First-principles data

crystal  symmetry  method  result  experiment
WRe  P42/mmc  isotropic Eliashberg theory in r2SCAN  superconducting critical temperature T_c (isotropic Migdal–Eliashberg, r2SCAN) 15.4 K  WRe (tetragonal, P42/mnm): superconducting temperature = 5.2 K
monoclinic PbTi3O7  Cm  HSE06  total magnetic moment per atom 0.0 Bohr magnetons per atom  -
rhombohedral Li22Cu7Ge7Te4  R3m  r2SCAN+rVV10  V/N 16 Å³ per atom  -
orthorhombic CoFe2Te3  Imm2  r2SCAN  heat of formation 0.0 eV per atom  -
Ta3CuAl2C  Fd-3m  r2SCAN  heat of formation -0.5 eV per atom  -
rhombohedral As2Te2S  R-3m  HSE06  theoretical bandgap energy 1.0 eV  -
rhombohedral CdMnO2  R-3m  r2SCAN+U  heat of formation -1.6 eV per atom  -
chalcopyrite BeGeAs2  -  r2SCAN  density 4.86 g/cm^3; decomposition energy (negative if stable) -66 meV atom⁻¹; atomization energy per atom 3.60 eV per atom  -